Computed values

According to r²SCAN+rVV10, the 155Gd Mössbauer resonance in monoclinic gadolinium triiodide (C2/m, No. 12) has a Gd isomer shift relative to the SmPd$_3$ source of 0.53 mm/s, a Gd quadrupole coupling constant of -0.09 mm/s, a V$_{zz}$ at the Gd nucleus of -0.21 ×10²¹ V/m² and a η$_Q$(Gd) of 0.33. At the r²SCAN+U level, rhombohedral bismuth iron oxide (R-3, No. 148) shows an average Bader charge of Bi of 1.78 e, an average Bader charge of Fe of 1.96 e and an average Bader charge of O of -1.25 e. At the r²SCAN + spin-orbit coupling level, rhombohedral CH$_3$NH$_3$F (R3m, No. 160) shows a valence-band spin splitting of 17 meV, a spin-splitting coefficient α$_{VB}$ of 0.08 eV Å and a conduction-electron spin splitting of 0.00 meV. At the DFT (r2SCAN) level, trigonal SrGa$_2$Si$_2$ (P-3m1, No. 164) shows a ρ × λ (worst axis) of 61.8 ×10⁻¹⁶ Ω m². At the r²SCAN+rVV10 level, orthorhombic YTe$_5$ (Cmcm, No. 63) shows an unscreened plasma frequency of 3.49 eV, an rms electron group velocity at E$_F$ of 8.27 ×10⁵ m/s, a figure of merit ρ$_{0λ}$ of 34.9 ×10⁻¹⁶ Ω m², a ħω_p,min of 0.28 eV, a largest principal value of ω$_p$ of 4.89 eV and a figure of merit ρλ along the optimal transport axis of 17.5 ×10⁻¹⁶ Ω m². According to DFT (r2SCAN), the 119Sn Mössbauer resonance in hexagonal Ti$_3$SnN$_2$ (P6$_3$/mmc, No. 194) has a Sn IS vs. CaSnO$_3$ or SnO$_2$ of 1.96 mm/s, a quadrupolar splitting for Sn of 2.23 mm/s, a V$_{zz}$ at the Sn nucleus of -26.9 ×10²¹ V/m² and a η$_Q$(Sn) of 0.00. According to r²SCAN+rVV10, monoclinic La$_6$P$_3$OS$_2$ (C2/m, No. 12) has a colour parameter L* of 54, a CIE 1976 a* coordinate of -9, a CIELAB yellow-blue coordinate b* of -9 and a C* of 13. At the DFT (r2SCAN) level, tetragonal Ti$_3$Pt$_2$Au (P4/mmm, No. 123) shows a bulk modulus B of 187 GPa.